Calculated properties

r2SCAN run on LaMgPt [No. 189], (11-20) slab, terminated by 2 Mg, with 3 Pt beneath and, on the other side, Mg-terminated, with 2 La beneath finished: mean surface energy = 0.92 J/m², mean tensile surface stress averaged over directions = 1.1 N/m
HSE06 run on Ca2Al2Hf2O9 [Pbcn], N on O's site, site 4c at 0 0.48 0.25 finished: transition level above valence band (+1/0) = 1.59 eV, transition level below conduction band (+1/0) = 5.25 eV, transition level above valence band (0/-1) = 2.50 eV, transition level below conduction band (0/-1) = 4.34 eV
r²SCAN+rVV10 run on MnTe2S6 [No. 12], (10-1) slab, S-terminated, with Te beneath, from the bulk band edges finished: ionization potential = 5.20 eV
r²SCAN+rVV10 run on Mn2CrSe6 [No. 12], (20-1) slab, terminated by 3 Se, with Mn2Cr beneath finished: outer atoms move out from slab middle (Se) = 0.03 Å